Computed values

monoclinic zirconium(IV) oxide (P21/c), Ge_{Zr}-Cl_{O} associate, charge -1, on the O site with 3 Zr at 2.05 to 2.16 Å, atom: Cl with 4 Zr at 2.40 to 3.24 Å, 1 Ge at 2.49 Å and 6 O at 2.74 to 2.97 Å, part of the defect by HSE06 ΔSCF on r2SCAN geometries (remark: such values missed their lab check, which had only other elements) → Cl 2p binding energy minus that of chlorine substituting for oxygen in charge state +1 -1.07 eV